Calculated properties

PtNiGeSi in Pm by WC -> electronic DOS in a window of about ±0.4 eV centered on the Fermi energy 0.278 states/eV per atom
tetragonal TaMo in P4/mmm, No. 123, (3,3) superlattice by PBEsol -> electronic DOS in a window of about ±0.4 eV centered on the Fermi energy 0.652 states/eV per atom, free-carrier plasma energy averaged over all directions 6.878 eV, ω_p (basal plane) 7.351 eV, bare c-axis plasma frequency ω_p,c 5.817 eV, bulk resistivity × MFP, directional mean 7.765 10⁻¹⁶ Ω m², ρλ perpendicular to the c-axis 6.803 10⁻¹⁶ Ω m²
ZrVSiGe in Pmm2 by MS2 -> electronic DOS in a window of about ±0.4 eV centered on the Fermi energy 0.740 states/eV per atom
tetragonal Nb6GaSb in P-4m2, No. 115, (2,2) superlattice by PBE (remark: doubtful) -> electronic DOS in a window of about ±0.4 eV centered on the Fermi energy 0.999 states/eV per atom
monoclinic ScTaAlAs in Pm, No. 6 by PBE -> electronic DOS in a window of about ±0.4 eV centered on the Fermi energy 0.364 states/eV per atom
trigonal Zr2Ti2NbWN6 in P3m1, No. 156, (1,1) superlattice by r2SCAN -> electronic DOS in a window of about ±0.4 eV centered on the Fermi energy 0.432 states/eV per atom
CoNiSSe in P3m1, 1 + 1 superlattice by PBE -> electronic DOS in a window of about ±0.4 eV centered on the Fermi energy 0.856 states/eV per atom
trigonal HfSTe in P3m1, No. 156 by LDA -> electronic DOS in a window of about ±0.4 eV centered on the Fermi energy 0.217 states/eV per atom
LaYCF in R-3m, 2 + 2 superlattice by WC -> electronic DOS in a window of about ±0.4 eV centered on the Fermi energy 0.333 states/eV per atom
trigonal VSnS4 in P-3m1, No. 164 by PBE+D3(BJ) -> electronic DOS in a window of about ±0.4 eV centered on the Fermi energy 0.408 states/eV per atom, spin polarisation near the Fermi level 76.74 %, largest local magnetic moment (spin contribution) 1.087 μ_B
ZrTaW in Imma by PBEsol -> electronic DOS in a window of about ±0.4 eV centered on the Fermi energy 0.726 states/eV per atom, maximum zone-centre vibrational frequency of the computational cell 336.8 cm^-1
Nb3Au in Pm-3n by SCAN -> electronic DOS in a window of about ±0.4 eV centered on the Fermi energy 1.153 states/eV per atom
tetragonal CsNaAu2 in P4/mmm, No. 123 by LDA -> electronic DOS in a window of about ±0.4 eV centered on the Fermi energy 0.105 states/eV per atom
hexagonal FeNiSeTe in P-6m2, No. 187, (4,4) superlattice by PBE -> electronic DOS in a window of about ±0.4 eV centered on the Fermi energy 0.945 states/eV per atom, spin polarisation near the Fermi level -30.59 %, largest local magnetic moment (spin contribution) 2.432 μ_B
hexagonal Mn3Fe3SnGe in P-6m2, No. 187, (1,1) superlattice by SCAN -> electronic DOS in a window of about ±0.4 eV centered on the Fermi energy 0.741 states/eV per atom, spin polarisation near the Fermi level -16.86 %, largest local magnetic moment (spin contribution) 2.504 μ_B
tetragonal Ba2SnGeO6 in P4/mmm, No. 123, (1,1) superlattice by PBE (remark: doubtful) -> electronic DOS in a window of about ±0.4 eV centered on the Fermi energy 0.057 states/eV per atom